adsorbate-free W(110) against non-crystalline Si3N4 with 4.3 NH2 and 4.3 NH per square nanometre, initial uptake of bis(cyclopentadienyl)dimethylhafnium after the inhibitor 3-hexyne (100 Pa; a layer with a one-molecule gap in each cell wherever it stays), precursor at 10 Pa by transition-state theory on r2SCAN+rVV10 (no better than guessing on published processes) (remark: this method missed its lab check on sticking probabilities; first steps on ideal surfaces, not a film's selectivity; one patch of a glass that a learned potential made; the slab has a lower form; this approach missed its lab check on selectivity; uptake on W(110) is rough) → log10(R_W(110)/R_Si3N4) for uptake at 150 °C -20.0, log10(R_W(110)/R_Si3N4) for uptake at 250 °C -16.4